DFT results

DFT (PBEsol) predicts that Ag2AlGaTe4 (Pc) has a calculated band gap of 0.0 eV. DFT (r2SCAN) predicts that RbO2 (C2/c) has a calculated band gap of 0.0 eV. r2SCAN+rVV10 predicts that monoclinic ordered CdS0.75Te0.25 (#8) has a calculated band gap of 0.8 eV. hybrid DFT (HSE06) predicts that tetragonal In2TeS4 (#87) has a calculated band gap of 2.5 eV. N12 gives the (0 1 0) monoclinic Al2GaAsSb2 surface (#8) (slab thickness = 8.5 Å) a calculated band gap of 0.6 eV. hybrid DFT (HSE06) predicts that the (0 0 1) orthorhombic GaNiYb surface (#62) (slab thickness = 14.7 Å) has a calculated band gap of 0.0 eV. N12 predicts that the (1 0 0) tetragonal Au2ScY2 surface (#127) (slab thickness = 11.9 Å) has a calculated band gap of 0.0 eV. hybrid DFT (HSE06) predicts that a film with its surfaces parallel to the (100) planes of SnLaO (thickness ≈ 10 Å, indices referred to the ordered cell) has a calculated band gap of 0.0 eV.